DFT results

Task: estimate the r²SCAN+rVV10 result for a slab model of the orthorhombic Pca21 ZrO2 (111) surface (free-standing, 5 cation layers) (polar axis c, in-plane lattice relaxed, with areas as cut, with 1 × (OH⁻ added on the positive face and H⁺ added on the negative face) per 46 Å² cell) (remark: not checked against measurements).
Answer: polar displacement in the film's middle as a share of the bulk's (along the bulk's direction) 108 %, polar displacement of the cations relative to the anions in the film's middle (in-plane magnitude) 0.248 Å and polar displacement of the cations relative to the anions in the film's middle (toward the positive face) 0.189 Å

Task: estimate the r²SCAN with HSE06 band edges + a polaron self-interaction correction result for an interstitial fluorine atom (F_i) in rhombohedral GaInZnO4 [R3m] (remark: a lower state may be missing).
Answer: zero phonon line (electron capture at charge 0) 1.99 eV, relaxation energy (electron capture at charge 0) 0.98 eV, mean phonon energy (electron capture at charge 0) 53 meV, lower bound on the Huang Rhys factor (electron capture at charge 0) 18.5, classical barrier to nonradiative capture (electron capture at charge 0) 0.26 eV and emission width at 300 K (electron capture at charge 0) 0.61 eV

Q: What does r²SCAN ΔSCF on r²SCAN+rVV10 geometries give for a Cl atom (bonded to Nb, and to 2 Ru of the surface; one of 2 alike) of intact adsorbed NbCl5 on bare Ru(0001) (coverage 0.99 per nm²) (remark: not checked against measurements)?
A: The core-level Cl 2p3/2 binding-energy shift (relative to Cl bonded to Nb in gaseous NbCl5, 2.32 Å from its heavy neighbour, after adding the adsorbate-free surface's work function) is -1.55 eV, the initial-state part of the Cl 2p3/2 shift (relative to Cl bonded to Nb in gaseous NbCl5, 2.32 Å from its heavy neighbour, after adding the adsorbate-free surface's work function) is 0.93 eV and the final-state (screening) part of the Cl 2p3/2 shift (relative to Cl bonded to Nb in gaseous NbCl5, 2.32 Å from its heavy neighbour, after adding the adsorbate-free surface's work function) is -2.48 eV.

Q: What does LAK + Boltzmann transport with a constant mean free path give for orthorhombic Cu5K2Te5 [Cmcm] (r2SCAN-optimized geometry with lattice parameters a < b < c) (remark: the same calculation in r2SCAN missed its lab check; without dispersion, so weakly bound layers or chains may lie too far apart; a component's sign depends on the scattering that is assumed; may not be converged; so anisotropic that a polycrystal's value can lie far from the mean; numerically unsure, as it hardly conducts in one direction)?
A: The ordinary weak-field Hall coefficient at 295 K (negative if electron-like) (field along a) is -385 ×10⁻¹⁰ m³/C, the ordinary weak-field Hall coefficient at 295 K (negative if electron-like) (field along b) is 26.2 ×10⁻¹⁰ m³/C, the ordinary weak-field Hall coefficient at 295 K (negative if electron-like) (field along c) is 2.22 ×10⁻¹⁰ m³/C and the ordinary weak-field Hall coefficient at 295 K (negative if electron-like) (averaged over directions) is -119 ×10⁻¹⁰ m³/C.

Q: What does r²SCAN+rVV10 give for the reaction O-Si(nPr)Cl2* + H2O → O-Si(nPr)Cl(OH)* + HCl (co-reactant's ligand exchange; following O-H* + Si(nPr)Cl3 → O-Si(nPr)Cl2* + HCl; the grafted Si is bonded to one O of the surface) on α-cristobalite SiO2(101) surface with a single-silanol density of 4.9 nm⁻² (surface cell area 1.63 nm²) (remark: not checked against measurements)?
A: The adsorption energy before reaction (negative if bound) is -0.61 eV, the reaction energy (from the separated reactants to the separated products) is -0.31 eV, the reaction energy (from the separated reactants to the separated products, at the best site found) is -0.37 eV, the reaction energy (from the separated reactants to the adsorbed products, before desorption) is -0.81 eV and the desorption energy of the gaseous product is 0.50 eV.

Q: What does DFT (r2SCAN) give for an In atom (with a share of the trapped electrons; neighbours O at 2.13, 2.17 and 2.30 Å; nearest metal Ga at 2.59 Å; 5.25 Å from the defect) at an O vacancy holding one H (charge -1; as H on metal; the missing O was bonded to 2 In and 1 Ga; nearest metals In at 2.0 Å, In at 2.3 Å, Ga at 2.4 Å, Ga at 3.0 Å and Zn at 3.5 Å) in amorphous InGaZnO_x (In/Ga/Zn molar ratio 3/1/2) (remark: such values missed their lab check, which had only other elements; a learned potential made the glass; metals trap two of the electrons, and in HSE06 such forms are almost never as stable as charge +1)?
A: The quadrupole coupling C_Q of ¹¹⁵In is -406 MHz and the field-gradient asymmetry η is 0.61.

Q: What does r²SCAN+rVV10 give for a neutral Mg atom on Ga's site in H-terminated GaN(0001) (fractional H surface coverage 0.75, slab supercell with 1.05 nm² surface area per side) (remark: the polar slab has an unscreened field)?
A: The mean length of the Mg atom's bonds to the host (in the top atomic layer (a threefold site)) is 2.01 Å, the mean length of the Mg atom's bonds to the host (in the third atomic layer) is 2.05 Å and the mean length of the Mg atom's bonds to the host (in the fifth atomic layer) is 2.05 Å.

Q: What does LAK on r²SCAN geometries give for an H atom (neighbours In at 1.97 Å (which has 5 O), In at 1.98 Å (5 O); nearest O at 2.56 and 2.79 Å) at an O vacancy holding one H (charge +1; as H on metal; the missing O was bonded to 4 In; nearest metals In at 2.1 Å, In at 2.1 Å, In at 2.4 Å, In at 2.5 Å and In at 3.6 Å) in amorphous In-Zn oxide (In:Zn = 1:1) (remark: such values missed their lab check, which had only other elements; a learned potential made the glass)?
A: The quadrupole coupling C_Q of ²H is 0.049 MHz and the field-gradient asymmetry η is 0.24.

Task: estimate the r²SCAN+rVV10 result for antipolar orthorhombic Pbca ZrO2 with a tellurium cation fraction of 3.12% (zero stress, one Zr31TeO64 special quasirandom structure (SQS)).
Answer: effective coordination number of Te 4.5, mean bond length of Te 2.074 Å, effective coordination number of Zr 6.8, mean bond length of Zr 2.151 Å, effective coordination number of O 3.4 and mean bond length of O 2.147 Å

Task: estimate the ωB97M-V//ωB97X-D3(BJ) result for the gas-phase bond fission C2F2 → 2 CF (parent molecule: difluoroacetylene) (remark: not checked against measurements).
Answer: bond dissociation energy at 0 K 4.87 eV

Q: What does r²SCAN+rVV10 give for an isolated Ir adatom on free-standing graphene containing a Stone-Wales defect (landing site, 72 atoms in the sheet supercell) (remark: the atom heals the defect)?
A: The work function (on the atom's side) is 4.34 eV.

Task: estimate the TASK result for a vacant O site near the interface of SiO2 on 4H-SiC (0001) and (000-1) (0.9 Å inside the amorphous SiO2 layer from interface 1, which it forms with the Si face ((0001)) of 4H-SiC, at a site with 2 bonds to Si) (remark: one site in one model; the same calculation in HSE06 missed its lab check).
Answer: effective correlation energy U (charge +1) -0.73 eV

Q: What does DFT (r2SCAN) give for a free-standing (100) slab, 1.79 nm thick, of cubic Al [Fm-3m] (thickness of 9 atomic planes) (remark: this method missed its lab check on elements' work functions)?
A: The work function is 4.33 eV.

Q: What does HISS give for a cadmium atom occupying a hafnium lattice site (CdHf) in monoclinic HfO2 (spin magnetic moments of 2 and 1 μB in charge states +2 and +1, respectively) (remark: the same atoms are lower as another defect; the host itself traps this carrier about as well; this method missed its lab check)?
A: The transition level above valence band (+2/+1) is 0.79 eV and the transition level below conduction band (+2/+1) is 5.79 eV.

Task: estimate the r²SCAN ΔSCF on r²SCAN+rVV10 geometries result for a C atom (bonded to H, 2 C and Co; one of 5 alike) of intact adsorbed CoCp2 on clean Ir(111) surface (adsorbed at a surface density of 0.98 × 10¹⁴ per cm²) (remark: its lab check passed, but had no case like this; partly dissociated, with a bond stretched by over 18%).
Answer: core-level C 1s binding energy (from the Fermi level, calibrated to one measured line) 284.03 eV

Q: What does r²SCAN+rVV10 give for antipolar orthorhombic (Pbca) HfO2 with Y on 6.25% of the cation sites and Ta on 6.25% of the cation sites (stress-free, one quasi-random Hf28Y2Ta2O64 cell) (remark: not checked against measurements)?
A: The shortest edge of the pseudocubic cell is 5.004 Å, the middle edge of the pseudocubic cell is 5.059 Å and the longest edge of the pseudocubic cell is 5.225 Å.